DFT results

At the r2SCAN+rVV10 level, HfTi$_3$Pd$_2$ in P4mm shows a formation energy of -0.47 eV/atom. According to optB88-vdW, a free-standing 2D crystal of MoSSe in R3m (4 monolayers) (remark: doubtful) has an electron effective mass of 0.53 m_e. According to PET-OMat-S (machine-learned potential), Hg substituting for Cu in Cs4Cu2SbBi in Amm2 (1 in 8) has a substitution energy of -0.21 eV. According to DFT-LDA, the U$_2$Pt$_2$In (100) surface in P4$_2$/mnm (11.1 Å thin film) (remark: doubtful: it includes the strain energy of another functional's geometry) has a surface energy of 1.94 J/m2. At the r2SCAN meta-GGA level, Sb substituting for Ga in Heusler Co2MnGa in Fm-3m (1 in 8) shows a density of states within about 0.4 eV of the Fermi level of 0.712 states/eV per atom, a spin polarisation near the Fermi level of 8.89 %, a net spin moment of the cell of 36.69 μB and a largest spin moment on one atom of 3.134 μB. According to DFT (PBEsol), a neutral interstitial carbon atom in YZr$_2$Ga$_9$ in P4/mmm (24-atom supercell) has a density of states within about 0.4 eV of the Fermi level of 0.370 states/eV per atom. According to r2SCAN+D3(BJ), the Ag$_2$SnSTe$_2$ (100) surface in Cmc2$_1$ (13.2 Å thin film) has an electron affinity of 4.46 eV. According to DFT (PBEsol), a neutral palladium-site vacancy (next to 12 Pd) in MnPd$_7$ in Fm-3m (32-atom supercell) (remark: not the ground state) has a density of states within about 0.4 eV of the Fermi level of 1.233 states/eV per atom, a spin polarisation near the Fermi level of 1.13 % and a largest spin moment on one atom of 4.112 μB. According to r2SCAN meta-GGA, a substitutional yttrium impurity at the zirconium site in Hf$_6$Zr$_2$Mn in P-62m (sublattice concentration 1/6) has a substitution energy of 0.62 eV. At the vdW-DF3-opt2 level, BaPtBi$_3$ in Pmn2$_1$ shows a density of states within about 0.2 eV of the Fermi level of 0.478 states/eV per atom. At the MACE-MPA-0 (machine-learned potential) level, neutral chlorine on the arsenic site (site 1 of 2) in Ba$_4$As$_2$ClI in P2/m (32-atom supercell, elemental reference states) shows a formation energy of -1.13 eV. According to r2SCAN meta-GGA, the (100) surface of MgCd2S3 in Cmc21 (12.2 Å film) has a surface energy of 0.45 J/m2.